First-principles data

Wulff-shaped particle of cubic P-43m HfO2, bare, from bulk and surface energies alone by LDA on r2SCAN+rVV10 geometries (remark: the same calculation in r2SCAN+rVV10 missed its lab check; rests on films that keep their phase only while their symmetry is held; rough under about 2 nm) → equivalent sphere diameter below which it is more stable than the monoclinic (P21/c) phase (at that phase's density) 1.1 nm